First-principles data

With r2SCAN meta-GGA, we obtain for YCuSnSe3 (P21/m) an electrons per atom (filled shells, Y 4d) of 1.9, an electrons per atom (filled shells, Cu 3d) of 9.7, a band centre from the valence band top (filled shells, Cu 3d) of -1.86 eV, an electrons per atom (filled shells, Sn 5s) of 1.9, a band centre from the valence band top (filled shells, Sn 5s) of -5.74 eV and an electrons per atom (filled shells, Sn 5p) of 1.6.
With r2SCAN+rVV10, we obtain for Rb2AgSrCl5 (Cmc21) an electrons per atom (filled shells, Rb 4p) of 6.0, a band centre from the valence band top (filled shells, Rb 4p) of -9.39 eV, an electrons per atom (filled shells, Ag 4d) of 9.9, a band centre from the valence band top (filled shells, Ag 4d) of -1.69 eV, an electrons per atom (filled shells, Cl 3p) of 5.8 and a band centre from the valence band top (filled shells, Cl 3p) of -2.23 eV.
Calculations on LiRaBS3 (P21/c) with r2SCAN meta-GGA yield an electrons per atom (filled shells, B 2p) of 2.3, an electrons per atom (filled shells, S 3p) of 4.9 and a band centre from the valence band top (filled shells, S 3p) of -2.14 eV.
With r2SCAN meta-GGA, we obtain for La2Pt3CuZn4 (P-4m2) an electrons per atom (filled shells, La 5d) of 2.3, a band centre from the Fermi level (filled shells, La 5d) of -2.80 eV, an electrons per atom (filled shells, La 4f) of 0.2, a band centre from the Fermi level (filled shells, La 4f) of -2.19 eV, an electrons per atom (filled shells, Pt 5d) of 9.2 and a band centre from the Fermi level (filled shells, Pt 5d) of -3.39 eV.
Calculations on HfNi2B2 (I4/mmm) with r2SCAN meta-GGA yield an electrons per atom (filled shells, Hf 5d) of 3.0, a band centre from the Fermi level (filled shells, Hf 5d) of -3.61 eV, an electrons per atom (filled shells, Ni 3d) of 8.7, a band centre from the Fermi level (filled shells, Ni 3d) of -2.76 eV, an electrons per atom (filled shells, B 2p) of 2.7 and a band centre from the Fermi level (filled shells, B 2p) of -4.17 eV.
With r2SCAN+U, we obtain for LaMn4O(BO3)3 (Cm) an electrons per atom (filled shells, La 5d) of 1.1, a band centre from the valence band top (filled shells, La 5d) of -3.97 eV, an electrons per atom (filled shells, La 4f) of 0.2, a band centre from the valence band top (filled shells, La 4f) of -2.76 eV, an electrons per atom (filled shells, Mn 3d) of 5.2 and a band centre from the valence band top (filled shells, Mn 3d) of -2.59 eV.
Calculations on NiRh5S8 (F-43m) with r2SCAN meta-GGA yield an electrons per atom (filled shells, Ni 3d) of 8.7, a band centre from the Fermi level (filled shells, Ni 3d) of -1.85 eV, an electrons per atom (filled shells, Rh 4d) of 7.9, a band centre from the Fermi level (filled shells, Rh 4d) of -3.06 eV, an electrons per atom (filled shells, S 3p) of 4.4 and a band centre from the Fermi level (filled shells, S 3p) of -4.55 eV.
Calculations on K3BiPu2S6 (C2/m) with r2SCAN+rVV10 yield an electrons per atom (filled shells, Pu 5f) of 5.3, a band centre from the valence band top (filled shells, Pu 5f) of -0.59 eV, an electrons per atom (filled shells, S 3p) of 4.8 and a band centre from the valence band top (filled shells, S 3p) of -2.78 eV.
With r2SCAN meta-GGA, we obtain for MnCuZnGa (F-43m) an electrons per atom (filled shells, Mn 3d) of 5.7, a band centre from the Fermi level (filled shells, Mn 3d) of -3.22 eV, an electrons per atom (filled shells, Cu 3d) of 9.8, a band centre from the Fermi level (filled shells, Cu 3d) of -3.63 eV, an electrons per atom (filled shells, Zn 3d) of 10 and a band centre from the Fermi level (filled shells, Zn 3d) of -7.98 eV.
Calculations on Cs2ZrGe2O7 (C2/c) with r2SCAN meta-GGA yield an electrons per atom (filled shells, Cs 5p) of 5.9, a band centre from the valence band top (filled shells, Cs 5p) of -6.28 eV, an electrons per atom (filled shells, Zr 4d) of 1.8, a band centre from the valence band top (filled shells, Zr 4d) of -2.78 eV, an electrons per atom (filled shells, Ge 4s) of 0.5 and a band centre from the valence band top (filled shells, Ge 4s) of -6.82 eV.
With r2SCAN meta-GGA, we obtain for La3Sc5 (Cmmm) an electrons per atom (filled shells, La 5d) of 2.9, a band centre from the Fermi level (filled shells, La 5d) of -1.00 eV, an electrons per atom (filled shells, La 4f) of 0.1, a band centre from the Fermi level (filled shells, La 4f) of -0.40 eV, an electrons per atom (filled shells, Sc 3d) of 1.7 and a band centre from the Fermi level (filled shells, Sc 3d) of -0.71 eV.
With r2SCAN meta-GGA, we obtain for La3Pd2Zn2Ge4 (Immm) an electrons per atom (filled shells, Zn 3d) of 9.9, a band centre from the Fermi level (filled shells, Zn 3d) of -7.73 eV, an electrons per atom (filled shells, Ge 4s) of 1.4, a band centre from the Fermi level (filled shells, Ge 4s) of -8.71 eV, an electrons per atom (filled shells, Ge 4p) of 3.2 and a band centre from the Fermi level (filled shells, Ge 4p) of -2.66 eV.